Simulation summary

[rev-vdW-DF2] α-cristobalite SiO2(101) with 4.9 single silanols per nm², band of the B-O stretch of OH bonded to B and Hf (mixed with the Si-O stretch of O bonded to B and Si; one mode per cell) at the reacting site after the step B-O-H* + HfCl4 → B-O-HfCl3* + HCl (earlier: BCl3 binds at O-H and loses Cl as HCl, then H2O replaces the grafted group's Cl with OH, releasing HCl (twice)), 1.6 nm² cell (remark: such values missed their lab check in r2SCAN+rVV10; the product may have lower forms): vibrational frequency in the harmonic approximation = 770 cm-1
[CCSD(T)//ωB97X-D3(BJ)] gas-phase dissociative electron attachment e⁻ + GaPhCl2 → GaCl2 + Ph⁻ (remark: not checked against measurements): thermochemical reaction threshold ΔE(0 K) = 2.67 eV